Calculated properties

Compound & Space group & System & Functional & Remark & Ionisation energy [eV] & experiment \\
\hline
Pt3TeS5 & Cm & sheet, 2 layers & HSE06+D3(BJ) & doubtful & 5.04 & - \\
CaMgP & I4/mmm & (100) surface plane, 4.1 Å thick film & DFT-r2SCAN & - & 3.08 & - \\
Y₂Ti₂O₅S₂ & I4/mmm & (101) surface plane, 3.7 Å thick film & EV93 & - & 5.58 & - \\
HfZrSe₃Te & C2/m & nanosheet, number of layers: 3 & r²SCAN+D3(BJ) & doubtful: the cells may differ in a second way, such as a distortion that only some of them made, so their differences needn't come from the stated change & 5.45 & - \\
NaGaO₂ & Pna2₁ & (010) surface plane, 10.8 Å thick film & DFT-HSE06 & - & 6.78 & - \\
Ca₂AgAuAs₂ & P6̄m2 & (112̄0) surface plane, 8.8 Å thick film & HSE12s & doubtful: this k-mesh is coarse for a metal & 4.38 & - \\
MgCu₂SiSe₄ & I4̄2m & (100) surface plane, 11.3 Å thick film & DFT-PBEsol & - & 5.71 & - \\
PtSe₂ & R3̄m & nanosheet, number of layers: 5 & DFT-r2SCAN & - & 5.15 & - \\
Nb₃TeCl₇ & - & nanosheet & DFT (LDA) & doubtful & 5.66 & - \\
ZnO & I4/m & (110) surface plane, 11.6 Å thick film & WC & - & 5.85 & ZnO (P63mc): ionisation energy = 7.82 eV (photothreshold) \\
Sb₆S₃Se₂Te₄ & Cm & nanosheet, 1L & rVV10 & doubtful & 5.31 & - \\
Cd₅SSe₄ & Immm & (100) surface plane, 3.9 Å thick film & DFT-PBEsol & - & 5.58 & - \\
SnPtO4 & - & neutral Sn vacancy in a sheet, 36-atom cell & DFT-r2SCAN & - & 7.69 & - \\
GeO & - & nanosheet & MGGAC & - & 6.49 & - \\
KTaO₃ & R3̄ & (112̄0) surface plane, 10.9 Å thick film & HISS & - & 8.13 & - \\
MgZnO₂ & I4₁/amd & (001) surface plane, 4.3 Å thick film & HSEsol & - & 5.57 & - \\